Calculated properties

With rev-vdW-DF2, we obtain for CH3C(CH2)NH2(a) → CH3C(CH)NH2(a) + H(a) on CoSi2(110)-Co/Si a transition-state C–H bond length for the bond being broken of 1.69 Å, a magnitude of the imaginary frequency at the transition state in the rigid-slab approximation of 762 cm^-1, a Q_ads^TS (Bader, net) of -1.44 e and a ZPE correction to Ea,fwd of -0.15 eV.

With r2SCAN, we obtain for a Zn-for-Ga substitution paired with a Si-for-Ga substitution in monoclinic gallium sesquioxide (charge 0, at a 4-fold site of Ga, C1 symmetry, local vibrational mode: the 2nd highest of 4, mainly a stretch of O-Si) a mode kinetic energy fraction on O at 1.65 Å from the defect's Si of 0.41, a fractional contribution of the defect's silicon atom to the kinetic energy of the mode of 0.35 and a mode kinetic energy fraction on O at 1.67 Å from the defect's Si of 0.08.

Calculations on the band of the rock of CH3 bonded to N (the 3rd highest in wavenumber of 4 such; 5 modes per cell) at the reacting site after the step O-SiMe3* + SiH(NMe2)3 → O-SiH(NMe2)2* + SiMe3(NMe2) (earlier: SiMe3(NMe2) binds at O-H and loses NMe2 as HNMe2) on α-cristobalite SiO2(101) with 4.9 single silanols per nm² (1.6 nm² cell) with r²SCAN+rVV10 (remark: such values missed their lab check in r2SCAN+rVV10; the product may have lower forms) yield an intensity-weighted band centre (harmonic) of 1133 cm^-1 and a harmonic wavenumber ν̃ of the deuterated analogue (D instead of H) of 868 cm^-1.

With ωB97M-V//r²SCAN+rVV10, we obtain for the reaction O-AlH2(NEtMe2)* + H2O → O-AlH(OH)(NEtMe2)* + H2 (co-reactant's ligand exchange; following O-H* + AlH3(NEtMe2) → O-AlH2(NEtMe2)* + H2; the grafted Al is bonded to one O and one OH of the surface) on (0001)-oriented α-Al2O3 with a hydroxylated surface, 15.3 bridge-bonded OH per nm² (1.37 nm² cell) (remark: r2SCAN+rVV10 missed its lab check on barriers; other bonds change too) an activation energy with respect to the adsorbed reactant of 0.79 eV, a ΔETS with reactants at infinite separation as reference of 0.12 eV and a reverse barrier from the adsorbed products of 1.50 eV.